First-principles data

Q: What does OFR2 give for CsCl-type IrAl (remark: doubtful)?
A: The average Fermi velocity is 4.199 10⁵ m/s.